O/Al(110) with 6.7 O atoms nm⁻² adsorbed on the originally clean surface, reaction H2O(g) → O(surface) + H2(g), 0.90 nm² surface cell; RPBE//r²SCAN+rVV10 (remark: r2SCAN+rVV10 missed its lab check; a rebuilt layer, which a real surface needn't reach); average reaction energy from zero to this coverage -1.72 eV
O/Ru(0001) with 7.9 O atoms nm⁻² adsorbed on the originally clean surface, reaction O(g) → O(surface), 0.76 nm² surface cell; RPBE//r²SCAN+rVV10 (remark: r2SCAN+rVV10 missed its lab check); average reaction energy from zero to this coverage -5.18 eV
initially bare α-Al2O3(0001), after adsorbing 2.9 HCl per nm², reaction HCl(g) → HCl(surface, split or whole), 1.37 nm² cell; RPBE//r²SCAN+rVV10 (remark: not checked against measurements); average reaction energy from zero to this coverage -1.74 eV; incremental reaction energy, averaged from 0.7 per nm² up to this coverage -1.71 eV
mixed H/F-terminated Si(100)-(2×1), made from the one-H-per-dimer-atom surface by replacing 1.7 H per nm² with F, reaction H(surface) + 1/2 F2(g) → F(surface) + 1/2 H2(g), 1.18 nm² surface cell; rev-vdW-DF2//r²SCAN+rVV10 (remark: r2SCAN+rVV10 missed its lab check on metals); average reaction energy from zero to this coverage -3.69 eV